Calculated properties

When KNiF2Cl2 (P4/mmm) is calculated with r2SCAN+rVV10, the N(E) within ~0.2 eV of EF is 0.210 states/eV per atom. When AuCu2Zn (I-4m2, #119) is calculated with LDA, the N(E) within ~0.2 eV of EF is 0.277 states/eV per atom and the mean carrier speed at the Fermi energy is 11.46 10⁵ m/s. When KCuC2 (P4/mmm, #123) is calculated with SG4, the calculated band-gap energy is 1.74 eV. We ran HSE06 on CaSc2PdPt (Cmcm, #63) and found that its calculated band-gap energy is 0.00 eV.